SiO2 (Ibam) (uniaxially strained by -1.2% along [100]) was studied in r2SCAN, where its maximum first-shell bond length around oxygen equals 1.623 angstrom and its mean transverse strain ε_trans equals -0.053 %.